Computed values

When the 197Au Mössbauer parameters of ordered Cs1.5Rb0.5AuAs in Pm is calculated with r2SCAN+rVV10, the quadrupole splitting (QS) at the Au site is -5.68 mm/s, the EFG tensor eigenvalue V_zz for Au is -53.5 ×10²¹ V/m² and the asymmetry parameter of the electric field gradient at Au is 0.03. We ran r2SCAN+U on Ba2CoSbO6 in C2/m and found that its maximum local spin magnetic moment μ_spin within a sphere is 2.99 Bohr magnetons. When La6CoRu2Au in R3 is calculated with r2SCAN, the Au quadrupolar coupling constant C_Q (absolute value) is 289 MHz and the highest nuclear quadrupole resonance frequency of gold is 144 MHz. We ran r2SCAN+SOC on Cr3GeN in P-421m and found that its magnetocrystalline anisotropy constant is 0.17 MJ/m³ and its magneto-crystalline anisotropy energy E_MCA is 0.023 meV per magnetic atom. When NbMnIr6 in P-6m2 is calculated with r2SCAN+SOC, the magnetocrystalline anisotropy constant is 1.64 MJ/m³ and the magneto-crystalline anisotropy energy E_MCA is 1.2 meV per magnetic atom. When intermetallic Ba2Ag4AuGa3 in P-4m2 is calculated with r2SCAN, the Au quadrupolar coupling constant C_Q (absolute value) is 211 MHz and the highest nuclear quadrupole resonance frequency of gold is 106 MHz. We ran r2SCAN with HSE06 band edges on N on O's site in Ba3(BO3)P in P63/mmc (remark: further charges may be stable) and found that its (0/-) defect level above the top of the valence band is 0.53 eV. We ran r2SCAN on intermetallic CaPd3Au2 in P6/mmm and found that its EFG tensor eigenvalue V_zz for Au is -23.7 ×10²¹ V/m², its asymmetry parameter of the electric field gradient at Au is 0.00, its Au quadrupolar coupling constant C_Q (absolute value) is 313 MHz and its highest nuclear quadrupole resonance frequency of gold is 156 MHz.